Simulation summary

We ran GGA-PBEsol on α-quartz SiO$_{2}$ in P3$_{2}$21, #154 (+3% strain applied along the [1$\bar{1}$00] axis) and found that its static dielectric constant is 4.6. In the lab, unstrained SiO2 (quartz, P3121) shows a static permittivity of 4.52.
We ran GGA-PBEsol on calcium tin oxide (CaSnO$_{3}$) in R$\bar{3}$, #148 (+1% strain applied along the [0001] axis) and found that its static dielectric constant is 10.9. When unstrained CaSnO3 (Pnma) is measured, the static permittivity is 14 (ceramic).
When calcium lanthanum sulfide (CaLa$_{2}$S$_{4}$) in I$\bar{4}$2d, #122 ((001)-plane biaxial strain: +2%, cell clamped out of plane) is calculated with GGA-PBEsol, the static dielectric constant is 22.7.
When zinc-blende AlP in F$\bar{4}$3m, #216 (-0.8% strain applied along the [110] axis) is calculated with GGA-PBEsol, the static dielectric constant is 10.5. Measurements on unstrained AlP (zincblende, F-43m) find a static permittivity of 9.8.
We ran GGA-PBEsol on indium aluminum oxide (InAlO$_{3}$) in R32, #155 (+0.75% strain applied along the [0001] axis) and found that its static dielectric constant is 13.1.
We ran GGA-PBEsol on B$_{6}$P in R$\bar{3}$m, #166 (under biaxial strain of -1% in the (10$\bar{1}$0) plane) and found that its static dielectric constant is 7.9.
When calcium iodide (CaI$_{2}$) in Pnnm, #58 (-0.8% strain applied along the [010] axis) is calculated with GGA-PBEsol, the static dielectric constant is 7.8.
When 3C-SiC (under biaxial strain of -0.5% in the (001) plane) is calculated with GGA-PBEsol, the static dielectric constant is 10.4. As measured, unstrained SiC (3C, F-43m) has a static permittivity of 9.7 (298 K).
When InBN$_{2}$ in R3m, #160 is calculated with GGA-PBE (remark: doubtful), the static dielectric constant is 76.9.
When scandium gallium nitride (Sc$_{2}$GaN$_{3}$) in P$\bar{3}$m1, #164 is calculated with GGA-PBEsol, the static dielectric constant is 45.9.
We ran GGA-PBE on rubidium cadmium scandium nitride (RbCdScN$_{2}$) in P$\bar{4}$m2, #115 (cell parameters taken from RbMgScN$_{2}$) and found that its static dielectric constant is 13.0.
When LaAsO$_{4}$ in I4$_{1}$/amd, #141 (pressurized to 12 GPa) is calculated with LDA, the static dielectric constant is 9.8.
We ran GGA-PBEsol on Hf3GeO8 in P-43m (remark: doubtful: two programs disagree under PBEsol) and found that its static dielectric constant is 20.2.
We ran LDA on sodium magnesium phosphide (NaMgP) in P6$_{3}$mc, #186 (under biaxial strain of +0.75% in the (0001) plane) (remark: doubtful) and found that its static dielectric constant is 11.2.
When AlBN$_{2}$ in P3m1, #156 (pressurized to 2 GPa) is calculated with LDA, the static dielectric constant is 9.9.
We ran GGA-PBEsol on ordered Ga$_{0.5}$Al$_{0.5}$N in R3m, #160 (-1.5% strain applied along the [11$\bar{2}$0] axis) and found that its static dielectric constant is 9.2.
When ferruccite (NaBF$_{4}$) (+3.6% [010]/[001] shear strain) is calculated with r²SCAN, the static dielectric constant is 4.1.
We ran GGA-PBE on ordered Mg$_{0.5}$Zn$_{0.5}$O in P4/mmm, #123 (under biaxial strain of +3% in the (001) plane) and found that its static dielectric constant is 29.9.
When Al$_{4}$GaP$_{4}$As in R3m, #160 (pressurized to 8 GPa) is calculated with r²SCAN, the static dielectric constant is 9.6.
When 1T-HfS$_{2}$ in P$\bar{3}$m1, #164 (under biaxial strain of -1% in the (0001) plane) is calculated with PBE+D3(BJ), the static dielectric constant is 30.7. In experiments on unstrained HfS2 (CdI2 type, P-3m1), the static permittivity is 20.5 (in the basal plane, 298 K, infrared reflectance).
We ran GGA-PBEsol on lead titanium oxide (PbTiO$_{3}$) in Amm2, #38 and found that its static dielectric constant is 201.5. Measurements on PbTiO3 (P4mm) find a static permittivity of 200 (ceramic, approximate).
We ran PBE+D3 on sodium chloride (NaCl) in Fm$\bar{3}$m, #225 (cell parameters taken from NaBr) and found that its static dielectric constant is 15.5. In the lab, unstrained NaCl (rocksalt, Fm-3m) shows a static permittivity of 5.9 (at 1 kHz).
We ran GGA-PBEsol on BaSrHfTiO6 in F-43m and found that its static dielectric constant is 98.8.
When ordered Ge$_{0.2}$Si$_{0.8}$C in I$\bar{4}$m2, #119 is calculated with GGA-PBE, the static dielectric constant is 10.5.